Simulation summary

Compound & Space group & Theory & Result \\
\hline
K2TlSc3O6 & C2/m & the study of doping limits (r2SCAN, against HSE06's band edges) & p-type doping limit relative to the valence band maximum 0.28 eV; n-type Fermi-level pinning position below the conduction band edge 3.05 eV \\
PdSiO3 & Pmma & the study of doping limits (r2SCAN+rVV10, against HSE06's band edges) & p-type doping limit relative to the valence band maximum -0.73 eV \\
Mo$_2$TeI$_2$ & Cmcm & the study of doping limits (r2SCAN+rVV10, against HSE06's band edges) & p-type doping limit relative to the valence band maximum -0.74 eV; n-type Fermi-level pinning position below the conduction band edge 0.60 eV \\
SnSr$_2$Se$_3$ & C2/m & the study of doping limits (r2SCAN+rVV10, against HSE06's band edges) & p-type doping limit relative to the valence band maximum 0.35 eV; n-type Fermi-level pinning position below the conduction band edge 1.16 eV; lower of the n-type and p-type doping limits 0.35 eV \\
Ta$_2$AcCsO$_7$ & P4/mmm & the study of doping limits (r2SCAN, against HSE06's band edges) & p-type doping limit relative to the valence band maximum 1.44 eV \\
InGe$_3$O$_3$N$_3$ & P$\bar{3}$1m & the study of doping limits (r2SCAN+rVV10, against HSE06's band edges) & p-type doping limit relative to the valence band maximum 2.67 eV; n-type Fermi-level pinning position below the conduction band edge -0.65 eV \\
Si$_{30}$BC$_{28}$N & P3 & the study of doping limits (r2SCAN, against HSE06's band edges) & p-type doping limit relative to the valence band maximum 1.98 eV; n-type Fermi-level pinning position below the conduction band edge 0.82 eV; lower of the n-type and p-type doping limits 0.82 eV \\
SrB$_2$Se$_4$ & P2$_1$/c & the study of doping limits (r2SCAN, against HSE06's band edges) & p-type doping limit relative to the valence band maximum -0.20 eV; n-type Fermi-level pinning position below the conduction band edge 1.77 eV; larger of the n-type and p-type doping limits 1.77 eV \\